Simulation summary

HSE06 gives Si on B's site next to a vacancy of N in BN (space group F-43m) (charge -1, spin 1/2, about C1 symmetry, nucleus: B with 4 N at 1.55 to 1.57 Å, 2.48 Å from the atom with the most spin) a boron-11 quadrupole coupling constant (QCC) of -0.13 MHz, a N↑ − N↓ in the atom's Voronoi cell of 0.015 electrons, a N_s↑ − N_s↓ in the atom's PAW sphere of 0.003 electrons and a local p-channel spin population (PAW-sphere projection) of 0.010 electrons.